First-principles data

| Compound | Space group | System | Method | Remark | Surface energy [J/m2] |
|---|---|---|---|---|---|
| (101̄2)-oriented ordered K₀.₅Na₀.₅O surface | P6₃/mmc | - | r2SCAN | - | 0.65 |
| (112)-oriented AcPaO₄ surface | I4₁/amd | - | r2SCAN | - | 0.63 |
| Sn2GeSi | I-42d | (001) surface | r2SCAN | - | 0.91 |
| (213̄0)-oriented ordered Mg₀.₂₅Zn₀.₇₅O surface | P6₃mc | - | r2SCAN | - | 1.24 |
| (11̄0)-oriented Li₂SrCaCu₂Si₂S₈ surface | P1 | - | r2SCAN | - | 0.42 |
| (101̄1)-oriented CaLa₃Rh₈ surface | R3m | - | r2SCAN | - | 1.60 |
| (100)-oriented Al₂CO surface | I4̄2d | - | r²SCAN+rVV10 | - | 2.44 |
| (130)-oriented Na₂InAlSn₄ surface | P2₁ | - | r²SCAN+rVV10 | may be polar | 0.68 |